DFT results

NbSn2S6 (space group P-3m1), Se-for-S substitution (site 1 of 3), 1 of 24 replaced by LDA => near-Fermi-level density of states (DOS, window half-width ≈ 0.4 eV) 0.262 states/eV per atom